gaseous C12H32N4Si (SMILES CC(C)N[Si](NC(C)C)(NC(C)C)NC(C)C), from the crystal with space group C2, 1 formula unit per primitive cell by rev-vdW-DF2 → molecular dipole moment 0.01 D, harmonic wavenumber of the lowest-frequency vibrational mode 28 1/cm, average Si-N bond distance 1.727 angstrom
amorphous In-Ga-Zn-O (In:Ga:Zn = 3:1:1), Ga atom (bonded to 5 O; 3.74 Å from the defect) at interstitial H (charge -1; as H on metal; nearest metals In at 1.9 Å, In at 1.9 Å, Ga at 2.7 Å, Zn at 3.0 Å and Zn at 3.0 Å) by r2SCAN meta-GGA (remark: such values missed their lab check; a learned potential made the glass; usually not the lowest form at this charge; includes a lasting rearrangement of the glass) → ⁷¹Ga C_Q 15.3 MHz, electric field gradient asymmetry parameter 0.15
fluorinated α-Al2O3(1-102), with 8.2 terminal F and 8.2 bridging F per nm² by PBEsol ΔSCF on r2SCAN+rVV10 geometries (remark: its lab check passed, but had no case like this; the surface is metastable, as it has a lower form; its calibration, in a metal, may not carry over) → Al 2p3/2 binding energy (interior line, about 6 Å deep, referenced to the vacuum level, calibrated to one measured line) 83.84 eV
bare Cu(111) slab, H2 adsorbed on a full inhibitor layer of acetic acid (bound by AcOH → C2H3O2* + ½ H2; 6.7 per nm²), simulation cell cross-section 1.48 nm² by r2SCAN+rVV10 (remark: this method missed its lab check on layers' densities and losses) → adsorption energy of the intact molecule, negative when bound -0.04 eV
aqueous [In(H3SiO4)(H2O)5]²⁺, octahedral, singlet, ligand bound by 1 O, protonated at O ×3; ligand, in any protonation state: silicate by ωB97M-V/SMD//B3LYP-D4 with no outer waters → HOMO level -11.483 eV, LUMO energy (may be a diffuse state) -0.069 eV, ΔE_solv (continuum model) -957.1 kJ mol⁻¹, molecular dipole moment referenced to the center of mass 15.84 D
gas-phase DEA channel Au(OH) + e⁻ → Au⁻ + OH by CCSD(T)//ωB97X-D3(BJ) (remark: not checked against measurements) → minimum energy thermochemically required for the reaction at 0 K 0.09 eV
gaseous SnMe3(SiMe3), name: trimethyl(trimethylsilyl)tin by ωB97M-V without VV10//ωB97X-D3(BJ) (remark: not checked against measurements) → α_iso (static, electronic) 21.9 Å³
octafluorocyclobutane adsorbed on bare Ru(0001), coverage 0.99 per nm², intact by vdW-DF2 (remark: the same calculation in r2SCAN+rVV10 missed its lab check) → ΔE_ads (negative means binding) -0.32 eV
borophosphosilicate glass with three B and two P to 14 Si (modelled as Si28B6P4O75), reaction B-O + HF → B-F + H-O of one molecule with one B-O bond, at one 1.36 Å bond picked as typical, with the attacked B bonded to 3 O, and the leaving O to 1 B and 1 Si at an angle of 124° to the bond by r2SCAN on r2SCAN+rVV10 geometries (remark: barely checked against measurements; the glass is a bond-switching model; probably about 0.2 eV too low, to judge by coupled cluster on molecules; the attacked bond doesn't fully break) → E(TS) − E(free molecule) − E(empty glass) 0.95 eV, E_TS − E(lowest state of the molecule beside the bond) 1.27 eV
La_ad on Si-terminated LaSi2(101) (ThSi2 prototype), bulk-truncated surface by RPBE (remark: the same calculation in r2SCAN missed its lab check on pure metals' adatoms; its lowest form is Si vacancy plus Si adatom plus La adatom; a lower path may exist; a lower form of the defect may exist; another, rearranged cut of this plane is lower; this ideal face wouldn't be stable in equilibrium) → E_m (∥ [010]) 1.77 eV, barrier height for diffusion in the [010] direction (lowest metastable state on the path taken as zero) 1.03 eV, transition-state energy relative to the unreconstructed defect for migration along [010] 0.96 eV, migration barrier perpendicular to [010] 2.33 eV, migration barrier across [010] relative to the lowest metastable state on the path 1.51 eV, E‡ for migration at right angles to [010], relative to the unreconstructed defect configuration 1.53 eV
a single Co adatom at a B step (with a triangular microfacet) of Rh(111) by transition-state theory on RPBE with PBEsol's prefactor (remark: the same calculation in r2SCAN+rVV10 missed its lab check on barriers) → intralayer hop rate per path on the terrace, 25 °C 1.8e+09 s⁻¹, intralayer hop rate per path on the terrace, 100 °C 8e+09 s⁻¹, intralayer hop rate per path on the terrace, 250 °C 4.4e+10 s⁻¹, intralayer hop rate per path on the terrace, 400 °C 1.1e+11 s⁻¹
bare W(110) slab, reaction Mo(C6H6)2 → C12H11Mo* + H* (by C-H scission) at a full inhibitor layer of butanethiol (bound by BuSH → C4H9* + S* + ½ H2; 2.7 per nm²), less one molecule per cell,, 1.48 nm² surface unit cell, gas-phase pressure of 10 Pa by transition-state theory on r2SCAN+rVV10 (remark: not checked against measurements; a higher saddle may lie on the way; a spectator ligand has slipped on or left its metal; an unconfirmed saddle; other bonds change too; the inhibitors move aside, over an unknown barrier; with estimated vibrations) → common logarithm of the rate coefficient for the reverse process (per second) at 250 °C 5.7
free-standing (0001) film of 4 cation layers cut from hexagonal (P-3m1) La2O3, clean surfaces, biaxial strain ε = +2%, indices of the 3.9 × 3.9 × 6.1 Å bulk cell by r2SCAN+rVV10 (remark: not checked against measurements) → mean QTAIM charge of the cations in cation plane 1 from the surface (top and bottom averaged) 2.09 e, mean QTAIM charge of the cations in cation plane 2 from the surface (top and bottom averaged) 2.08 e
pair of neutral In and Pb atoms in vacuum, energies in the center-of-mass system, classical scattering by the repulsive branch of the lowest state identified by scalar-relativistic r2SCAN (remark: not checked against measurements) → σ_MT(E = 100 eV) 5.88 Å², σ_MT(E = 300 eV) 3.91 Å², σ_MT(E = 1000 eV) 2.26 Å², σ_MT(E = 3000 eV) 1.27 Å²
elementary step CH3CH2CH3* + * → CH3CHCH3* + H* on NiSi2(111) with Si termination by rev-vdW-DF2 (remark: not checked against measurements) → reaction energy at infinite separation of the adsorbed species -0.37 eV
AlH3Cl(ads) → AlH3(ads) + Cl(ads) on the Ir(111) surface by RPBE//rev-vdW-DF2 (remark: this method puts whole depositions too far uphill; a bond is so stretched that an adsorbate may be little more than its pieces) → reaction energy at infinite separation of the adsorbed species 1.36 eV